Computed values

| Crystal | Symmetry | Case | Method | Remark | Specific surface energy [J m-2] |
|---|---|---|---|---|---|
| SrPd2GaSn (100) surface | P4/nmm, No. 129 | 9.2 Å thin film | DFT-PBEsol | - | 0.9 |
| Ba2MgAsSb (100) surface | Cmc21, No. 36 | 7.1 Å thin film | SG4 | doubtful: it includes the strain energy of another functional's geometry | 0.8 |
| Y2Sb | I4/mmm | (100) surface, 4.4 Å film | DFT-r2SCAN | - | 1.0 |
| La2PdZn (100) surface | P21/m, No. 11 | 11.1 Å thin film | DFT-HSE06 | doubtful: it includes the strain energy of another functional's geometry | 0.7 |
| PdNi3 (10-10) surface | R-3m, No. 166 | 5.9 Å thin film | PET-OMat-S (machine-learned potential) | - | 1.9 |
| InGaAl3P5 (11-20) surface | R3m, No. 160 | 3.9 Å thin film | LAK | doubtful: it includes the strain energy of another functional's geometry | 0.7 |
| chalcopyrite CdSiSb2 (110) surface | - | 9.0 Å thin film | SCAN | doubtful: it includes the strain energy of another functional's geometry | 0.5 |
| BaZn2InSn | P4/nmm | (100) surface, 4.6 Å film | vdW-DF-C09 | doubtful: it includes the strain energy of another functional's geometry | 1.0 |
| BaRhCu2 | R3m | (11-20) surface, 8.6 Å film | r2SCAN+SOC | doubtful: it includes the strain energy of another functional's geometry | 1.0 |
| ScPd6Ga2 (010) surface | C2/m, No. 12 | 6.7 Å thin film | OFR2 | doubtful: it includes the strain energy of another functional's geometry | 1.3 |
| V2WSi6 | C222 | (001) surface, 12.7 Å film | DFT-r2SCAN | - | 2.1 |
| Zr2PdAl3 (10-10) surface | P63/mmc, No. 194 | 13.9 Å thin film | DFT-r2SCAN | - | 1.8 |